Computed values

HSE06 predicts that tetragonal LaSr3Pd (No. 107) has a c44 of 11.61 GPa, a Voigt-Reuss-Hill Poisson ratio ν_VRH of 0.245, a polycrystalline longitudinal elastic wave velocity v_l of 2.895 km/s, a transverse wave speed c_T in a polycrystalline solid of 1.683 km/s and a Debye characteristic temperature from elastic data of 156.4 K.

SevenNet-l3i5 (machine-learned potential) gives trigonal MgZn5S5Se (No. 156) a c44 of 21.75 GPa, a Voigt-Reuss-Hill Poisson ratio ν_VRH of 0.325, a polycrystalline longitudinal elastic wave velocity v_l of 5.083 km/s, a transverse wave speed c_T in a polycrystalline solid of 2.587 km/s and a Debye characteristic temperature from elastic data of 311.5 K.

PET-OMat-S (machine-learned potential) predicts that Pb4CdSe3Te2 (R-3m) has a c44 of 20.97 GPa, a Voigt-Reuss-Hill Poisson ratio ν_VRH of 0.358, a polycrystalline longitudinal elastic wave velocity v_l of 2.861 km/s, a transverse wave speed c_T in a polycrystalline solid of 1.344 km/s and a Debye characteristic temperature from elastic data of 143.9 K.

PET-OMat-S (machine-learned potential) predicts that tetragonal Ti4MoAl3 (No. 123) has a c44 of 68.14 GPa and a Voigt-Reuss-Hill Poisson ratio ν_VRH of 0.363.

PET-MAD-S 1.6 (machine-learned potential) predicts that rhombohedral Y3Au2Al7 (No. 166) has a c44 of 53.31 GPa, a Voigt-Reuss-Hill Poisson ratio ν_VRH of 0.258, a polycrystalline longitudinal elastic wave velocity v_l of 4.989 km/s, a transverse wave speed c_T in a polycrystalline solid of 2.849 km/s and a Debye characteristic temperature from elastic data of 351.4 K.

PET-OMat-S (machine-learned potential) gives tetragonal Ba5Se4Te (No. 87) a c44 of 14.15 GPa, a Voigt-Reuss-Hill Poisson ratio ν_VRH of 0.255, a polycrystalline longitudinal elastic wave velocity v_l of 3.502 km/s, a transverse wave speed c_T in a polycrystalline solid of 2.009 km/s and a Debye characteristic temperature from elastic data of 196.2 K.

PBEsol gives tetragonal In3Ga2N5 (No. 119) a c44 of 94.37 GPa, a Voigt-Reuss-Hill Poisson ratio ν_VRH of 0.307, a Vickers hardness (empirical model) of 10.22 GPa, a polycrystalline longitudinal elastic wave velocity v_l of 6.022 km/s, a transverse wave speed c_T in a polycrystalline solid of 3.180 km/s and a Debye characteristic temperature from elastic data of 441.9 K.

PET-OMat-S (machine-learned potential) predicts that V2RhPd (P4/mmm) has a c44 of 122.1 GPa, a Voigt-Reuss-Hill Poisson ratio ν_VRH of 0.295, a polycrystalline longitudinal elastic wave velocity v_l of 5.894 km/s, a transverse wave speed c_T in a polycrystalline solid of 3.179 km/s and a Debye characteristic temperature from elastic data of 438.9 K.

PET-OMat-S (machine-learned potential) gives Ti5MoSi2 (P-4m2) a c44 of 53.77 GPa, a Voigt-Reuss-Hill Poisson ratio ν_VRH of 0.309, a polycrystalline longitudinal elastic wave velocity v_l of 6.485 km/s, a transverse wave speed c_T in a polycrystalline solid of 3.408 km/s and a Debye characteristic temperature from elastic data of 457.0 K.

PET-OMAD-S (machine-learned potential) gives hexagonal MgAl2P2 (No. 194) a c44 of 27.92 GPa, a Voigt-Reuss-Hill Poisson ratio ν_VRH of 0.269, a polycrystalline longitudinal elastic wave velocity v_l of 7.138 km/s, a transverse wave speed c_T in a polycrystalline solid of 4.014 km/s and a Debye characteristic temperature from elastic data of 495.4 K.

PET-OMAD-S (machine-learned potential) predicts that rhombohedral Ga5NP2As2 (No. 160) has a c44 of 37.10 GPa, a Voigt-Reuss-Hill Poisson ratio ν_VRH of 0.286, a Vickers hardness (empirical model) of 6.032 GPa, a polycrystalline longitudinal elastic wave velocity v_l of 5.193 km/s, a transverse wave speed c_T in a polycrystalline solid of 2.841 km/s and a Debye characteristic temperature from elastic data of 351.8 K.

PET-OMAD-S (machine-learned potential) predicts that rhombohedral SrNbSb2 (No. 166) has a c44 of 52.41 GPa, a Voigt-Reuss-Hill Poisson ratio ν_VRH of 0.322, a polycrystalline longitudinal elastic wave velocity v_l of 3.909 km/s, a transverse wave speed c_T in a polycrystalline solid of 2.002 km/s and a Debye characteristic temperature from elastic data of 222.7 K.